Calculated properties

r2SCAN+rVV10 run on initially adsorbate-free β-Si3N4(0001) surface in a rearranged configuration, with N atoms replaced at an areal density of 2.7 nm⁻², each by 3 Br, 1.50 nm² surface cell (remark: a rebuilt layer, which a real surface needn't reach) finished: number of severed backbonds in the slab cell = 6
r2SCAN+rVV10 run on a rearranged form of hydroxylated tetragonal SrTiO3(001), SrO-ended, with OH that bridge two Sr and lattice OH, after replacing 3.3 OH per nm² by F, 1.21 nm² cell finished: number of severed backbonds in the slab cell = 0
r2SCAN+rVV10 run on GaN(10-10), bare before modification, with each of 4.1 N per nm² replaced by 3 F, 0.99 nm² surface cell finished: number of severed backbonds in the slab cell = 0
r2SCAN+rVV10 run on HF-exposed α-quartz SiO2(0001), 9.7 F nm⁻², with 1.4 HF nm⁻² adsorbed, 1.44 nm² surface cell (remark: a rebuilt layer, which a real surface needn't reach) finished: number of severed backbonds in the slab cell = 2